First-principles data

| formula | space group | method | remark | energy of formation [eV per atom] |
|---|---|---|---|---|
| CuIrSi2Zn4 | P-6m2, No. 187 | DFT-LDA | - | -0.14 |
| BGa2Pd3 | Pmm2, No. 25 | HSE06 hybrid DFT | - | -0.43 |
| Ga2NP | P-4m2, No. 115 | PBEsol+D4 | - | -0.34 |
| As2Ba2Mg2O | I4/mmm, No. 139 | DFT-LDA | doubtful: it includes the strain energy of another functional's geometry | -1.58 |
| Hf3ZrMo2N6 | P-6m2 | MS-PBEl | - | -1.02 |
| PdP2O6 | Pmna | N12 | - | -1.78 |
| Lu3Ni4Sb4Y | P-43m, No. 215 | GGA-PBEsol | - | -0.91 |
| V4ZnAlC2 | P-6m2 | optB86b-vdW | - | -0.48 |
| Cs2F4Sr | I4/mmm, No. 139 | r2SCAN meta-GGA | - | -3.43 |
| CPbV2 | P63/mmc, No. 194 | mBEEF | - | -0.23 |
| NO3Y4 | Pm-3m, No. 221 | GGA-PBEsol | - | -2.73 |
| NbVRe2 | Fm-3m | r²SCAN+SOC | - | -0.32 |
| CaGaSi | Pmmm, No. 47 | r2SCAN meta-GGA | - | -0.53 |
| Li8PoTe3 | Pm-3m, No. 221 | r²SCAN+rVV10 | - | -1.15 |
| N2Sc2Zr | R-3m, No. 166 | r2SCAN meta-GGA | - | -1.69 |
| Sr5ZnO6 | C2/m | PBEsol+D3 | doubtful: it includes the strain energy of another functional's geometry | -2.52 |
| HgMg3S2Te2 | P3m1, No. 156 | WC | - | -0.91 |
| BiNa2Rb | Fm-3m, No. 225 | DFT-LDA | - | -0.43 |
| Au8HfScZn2 | P-1, No. 2 | DFT-LDA | doubtful: it includes the strain energy of another functional's geometry | -0.44 |
| Al2AsGa2PSb2 | C2, No. 5 | HSE06 hybrid DFT | - | -0.40 |
| Cu2ZnGeSe3Te | Cm | GGA-PBEsol | - | -0.27 |
| C5HfSi2W2 | P3m1, No. 156 | BLYP | doubtful: it includes the strain energy of another functional's geometry | 0.12 |
| BGa2N2P | Imm2, No. 44 | GGA-PBEsol | - | -0.48 |
| ordered Hg0.5Zn0.5Se | Pmn21, No. 31 | PET-OMAD-S (machine-learned potential) | - | -0.43 |
| CuIrSrZn | R3m, No. 160 | GGA-PBEsol | - | -0.16 |
| Ag2GePbS2Se2 | C2, No. 5 | HSE06 hybrid DFT | - | -0.37 |
| Al2MoPt | P4/mmm, No. 123 | TM | - | -0.55 |
| Cd4SSe2Te | R3m, No. 160 | DFT-LDA | - | -0.50 |
| BaGeInSi2 | Imm2, No. 44 | HSE06 hybrid DFT | - | -0.08 |
| Nb2Sn | Cmmm, No. 65 | GGA-PBEsol | - | -0.14 |
| In3AlNAs3 | Cm | r2SCAN meta-GGA | - | -0.24 |
| HfSe2SnTe2 | C2/m, No. 12 | DFT-LDA | doubtful: it includes the strain energy of another functional's geometry | -0.57 |